DFT (PBEsol) gives a (110) slab of cubic GaCo2Ge [Fm-3m] (film thickness 4.0 Å) (remark: doubtful) a net magnetization of 0.1 μB/atom.